Calculations on WOCl3 adsorbed on Si-terminated tetragonal WSi2(112) precovered with 14.5 Si per nm² (1.24 nm² cell) with optB88-vdW//rev-vdW-DF2 (remark: the same calculation in rev-vdW-DF2 missed its lab check on clean surfaces; the surface itself rearranges; the layer rearranges into a lower form than its reference; the search may have missed a lower arrangement of the layer) yield an E_ads (negative if bound) of -2.63 eV.

Calculations on a Zn atom (bonded to 2 C, and to O of the surface) of intact adsorbed ZnEt2 on amorphous InGaZnO4 with 6.9 OH per nm² (coverage 0.43 per nm²) with HSE06 ΔSCF on r2SCAN+rVV10 geometries (remark: not checked against measurements; one small patch, and a learned potential made the glass; the surface is metastable, as it has a lower form) yield a core-level shift ΔEB of Zn 2p3/2 referenced to Zn bonded to 2 C in isolated DEZ molecules of -1.94 eV.

With binary-encounter-Bethe (BEB) theory on G0W0 levels//ωB97X-D3(BJ), we obtain for gaseous PbMe (name: methyllead) (remark: not checked against measurements; too low, as an outer core shell is left out) an incident electron energy at maximum ionization cross section of 51 eV.

Calculations on thermal ALD of Ru on Ru(10-15) from Ru(Me-amd)2(CO)2, then NH3 (doses: 10 Pa for 2 s then 100 Pa for 10 s, with 5 s purges, Me-amd: N,N'-dimethylacetamidinate) with a mean-field microkinetic model on optB88-vdW//rev-vdW-DF2 (worse than guessing on published processes) (remark: this model missed its lab check; every site acts as a step edge in the model; the precursor already loosens a ligand as it lands; the model has no sink for the precursor's carbon, so any that stays limits growth; no growth of Ru, with solid C favoured; that may be false, as this functional puts deposition too far uphill; a gap in growth may be false, as a full layer can jam in the model) yield a net GPC (Ru, 200 °C) of 0.016 atoms/nm² and a net GPC (Ru, 300 °C) of 0.10 atoms/nm².

With rev-vdW-DF2 with spin-orbit coupling, we obtain for a 6-layer stack of BN in Ab Bc Ab Bc Ca Bc stacking (atomic planes listed from the bottom, A/B/C for anions and a/b/c for cations) (remark: not checked against measurements) a VBM at K relative to the vacuum level above of -5.896 eV, a projected weight of the highest-energy valence band state on layer 1 from the bottom of 98 %, a projected weight of the highest-energy valence band state on layer 2 from the bottom of 0.00 %, a projected weight of the highest-energy valence band state on layer 3 from the bottom of 2 %, a projected weight of the highest-energy valence band state on layer 4 from the bottom of 0.00 % and a projected weight of the highest-energy valence band state on layer 5 from the bottom of 0.00 %.

With DFT (LDA), we obtain for zinc blende BeO with Mg on 33.3% of the cation sites (stress-free, one quasi-random Be32Mg16O48 cell) (remark: not checked against measurements) an a lattice parameter of 4.013 Å.

Calculations on a Ga atom (bonded to 4 O; to 5 O without the defect; 3.75 Å from the defect) at an O vacancy (charge 0; the missing O was bonded to 2 Ga and 1 Zn; nearest metals Ga at 1.5 Å, Ga at 1.6 Å, Zn at 2.7 Å, Ga at 3.0 Å and Ga at 3.5 Å) in non-crystalline In–Ga–Zn oxide with [In]:[Ga]:[Zn] = 1:4:1 with LAK on r2SCAN geometries (remark: such values missed their lab check; a learned potential made the glass) yield a gallium-71 quadrupolar coupling C_Q of 20.7 MHz.

With RPBE on r2SCAN geometries, we obtain for vacancy-assisted zirconium migration in IrSi (Pnma) (substitutional on the Ir site, paired with an Ir vacancy, b < a < c setting, chemical potentials limited by the elemental phases or spontaneous vacancy formation, competing compounds neglected) (remark: the same calculation in r2SCAN missed its lab check; may not be converged with the cell's size; diffusion in real samples may be far faster) an activation energy of diffusion with equilibrium vacancies, Ir-rich of 3.60 eV and an activation energy of diffusion with equilibrium vacancies, Si-rich of 2.27 eV.

Calculations on V_O + F near the interface of a-La2O3 on a-SiO2 (within non-crystalline La2O3, 0.5 Å from interface no. 1) with TASK (remark: one site in one model; includes a wider rearrangement of the stack; the same calculation in HSE06 missed its lab check) yield a thermodynamic charge-state transition energy (+1/-1) measured from the valence band top of amorphous La2O3 of 3.30 eV.

Calculations on the cleavage of the Ge–Ge bond in the Ge cluster model GeH2(OH)-GeH3 by aqueous NH2O⁻ (3 extra explicit H2O, [etchant] = 1 M, associative pathway) with LC-ωPBE-D3(BJ)/SMD//B3LYP-D4 (remark: this method missed its lab check) yield a complexation free energy at 25 °C (reactant complex minus separated reactants) of 7.3 kJ/mol, a ΔG of the first intermediate (adduct) vs. separated reactants at 25 °C of 12.2 kJ/mol, a ΔG‡ of TS2 (Ge–Ge scission, 25 °C) measured from the separated reactants of 80.2 kJ/mol, a relative Gibbs energy ΔG of INT2 (bond cleaved, incoming group bound to the central atom, 25 °C, separated reactants as zero) of 63.2 kJ/mol, a ΔG‡ for H transfer via TS3 measured from the separated reactants at 25 °C of 86.7 kJ/mol and a Gibbs energy ΔG of the post-reactive complex relative to the reactants at infinite separation (25 °C) of 9.3 kJ/mol.

Calculations on the gas-phase abstraction Ni(Me-amd)2 + CH3 → Ni(CH3NC(CH2)NCH3)(Me-amd) + CH4 (Me-amd: N,N'-dimethylacetamidinate) with PBE0-D3(BJ)//ωB97X-D3(BJ) (remark: the same calculation in ωB97M-V missed its lab check on activation energies) yield an enthalpy of the doublet transition state relative to the separated reactants at 298 K of 25.0 kJ/mol.

Calculations on the pre-reactive complex for gas-phase ligand exchange between NbHF4 and BH3 to form NbH2F3 and BH2F (2S+1 = 1) with r2SCAN-D4//ωB97X-D3(BJ) (remark: not checked against measurements) yield a relative enthalpy at 298 K (vs. separated reactants) of -132.7 kJ/mol.

Calculations on the recoil ejection of Cl from the surface of rearranged form of bare β-Ga2O3(010), then modified (O replaced by 2 Cl: 2.9 per nm²) (single recoil event of 5.041 eV, outermost Cl knocked outward at 0° to the surface normal, 1 Cl-Ga bond to the substrate, 1.37 nm² supercell at 0 K) with r2SCAN molecular dynamics yield a magnetization integrated over the atomic spheres of the Cl at 10.12 fs of 0.00 Bohr magnetons, a magnetization integrated over the atomic spheres of the Cl at 22.29 fs of 0.00 Bohr magnetons, a magnetization integrated over the atomic spheres of the Cl at 37.25 fs of 0.00 Bohr magnetons, a magnetization integrated over the atomic spheres of the Cl at 55.08 fs of 0.43 Bohr magnetons, a magnetization integrated over the atomic spheres of the Cl at 82.08 fs of 0.56 Bohr magnetons and a magnetization integrated over the atomic spheres of the Cl at 118.08 fs of 0.62 Bohr magnetons.

With r2SCAN+rVV10, we obtain for the band of the bend of OH bonded to Si (mixed with the rock of CH3 bonded to C; rock of CH2 bonded to C and N; the higher in wavenumber of 2 such; 2 modes per cell) at the reacting site after the step O-H* + SiMe3(NEt2) → O-SiMe2(NEt2)* + CH4 on amorphous SiO2 with 4.1 OH/nm² (1.5 nm² per periodic cell) (remark: such values missed their lab check in r2SCAN+rVV10; one small patch, and a learned potential made the glass; the product may have lower forms) a ν̃_harm of the band's lowest-wavenumber component of 1205 1/cm and a highest harmonic normal-mode frequency within the band of 1223 1/cm.

Calculations on an O vacancy with added 2 H near the interface of orthorhombic Hf0.5Zr0.5O2(100) on amorphous SiO2 (5.7 Å into the amorphous SiO2 from interface 1) with hybrid DFT (HSE06) (remark: one site in one model; includes a wider rearrangement of the stack; this method missed its lab check) yield a trap energy above the o-Hf0.5Zr0.5O2 valence band maximum, +2/0 transition of 3.43 eV.

Calculations on antisite disorder in CaSi2 (R-3m) (long-range order parameter 0.75, where 1 is ordered and 0 random) with DFT (PBEsol) (remark: the lattice partly rebuilt itself on relaxing) yield a DOS at EF of 0.28 states/(eV atom) and an E − E_perfect per atom of 0.166 eV atom⁻¹.

Calculations on a 2-atom Ag cluster on bare RuO2(110) (unreacted with the surface) with DFT (PBEsol) (remark: the same calculation in r2SCAN+rVV10 missed its lab check; the slab's magnetism may be an artefact) yield an energy of the heaped or upright form relative to the flat-lying form of 1.65 eV.

Calculations on CH3CH2O on the (111) surface of rhodium precovered with 3.0 PF3 species per nm² (slab cell with a surface area of 1.01 nm²) with rev-vdW-DF2 yield a shortest O-Rh distance (adsorbate O, surface Rh) of 2.11 Å, a C–H bond length in the adsorbate of 1.10 Å, a d(C–C) in the adsorbate of 1.51 Å and a C–O bond length in the adsorbate of 1.45 Å.

Calculations on a 2-atom Nb cluster on bare tetragonal W2N(001), of the β-Mo2N type (lowest form found, unreacted with the surface) with RPBE (remark: the same calculation in r2SCAN+rVV10 missed its lab check; rests on an intact structure that is metastable against reacting with the surface; the surface is metastable, as it has a lower form) yield an energy gain per atom on clustering of isolated adatoms (positive if clustering is favourable) of 0.26 eV, an energy cost of splitting off one atom as an isolated adatom of 0.52 eV, an excess energy per atom relative to the bulk metal of 1.08 eV and a cluster binding energy per atom with respect to atoms in vacuum (> 0 if bound) of 5.30 eV.

Calculations on polar orthorhombic (Pca21) HfO2 with Sr on 6.25% of the cation sites and compensating vacancies on 3.12% of the O sites ((111) film at +2% biaxial strain, one quasi-random Hf30Sr2O62 cell, lowest unconstrained path found for polarization reversal in 32 formula units) with HSE06 on r2SCAN+rVV10 geometries (remark: not checked against measurements; the polar phase is strongly distorted; the saddle is unconfirmed) yield a ferroelectric switching energy barrier of 32.1 meV per formula unit.

Calculations on the recoil ejection of HfBr from the surface of HfO2(-111) (monoclinic), bare then modified, O ⟶ 2 Br at 0.8 nm⁻² (outward-normal kick to the whole HfBr group incl. shared ligands, 6 Hf-O and 1 Br-Hf bonds to the surface, Hf 2.67 Å below the highest atom, 1.31 nm² cell, 0 K, one trajectory, 20.61 eV recoil, departing fragment = kicked atoms plus ligands that stayed on them, minus any that broke away) with r2SCAN molecular dynamics yield a sphere-projected magnetic moment of the leaving fragment at 14.54 fs of 0.00 Bohr magnetons, a sphere-projected magnetic moment of the leaving fragment at 29.54 fs of 0.00 Bohr magnetons, a sphere-projected magnetic moment of the leaving fragment at 43.29 fs of 0.00 Bohr magnetons, a sphere-projected magnetic moment of the leaving fragment at 60.76 fs of 0.00 Bohr magnetons, a sphere-projected magnetic moment of the leaving fragment at 78.48 fs of 0.00 Bohr magnetons and a sphere-projected magnetic moment of the leaving fragment at 99.48 fs of 0.00 Bohr magnetons.

Calculations on Cd on Ti's site in Ti (P63/mmc) with PBEsol on r2SCAN geometries (remark: not checked against measurements) yield an E_sol(Cd) vs. bulk Cd of 0.12 eV.

Calculations on La on Zr's site next to N on O's site in monoclinic ZrO2 (P21/c) (in its lowest form at each charge) with DD-r2SCAN (remark: not checked against measurements) yield a relaxation volume ΔV_rel of the +3 charge state, Fermi energy at the valence band edge of 20.8 Å³ and a relaxation volume ΔV_rel of the +3 charge state, Fermi energy at the conduction band edge of 21.7 Å³.

With r2SCAN molecular dynamics, we obtain for the recoil ejection of Mo from the surface of initially clean Mo(100) with 7.6 S atoms added per nm² (Mo kicked along the outward surface normal with 8.432 eV, bonded by 9 Mo-Mo and 4 Mo-S bonds, 1.25 Å beneath the topmost atom, 0.79 nm² supercell, T = 0 K, single trajectory) a F_restoring on Mo at t = 135.08 fs of 1.24 eV/Å, a F_restoring on Mo at t = 177.55 fs of 0.79 eV/Å and a F_restoring on Mo at t = 237 fs of 0.22 eV/Å.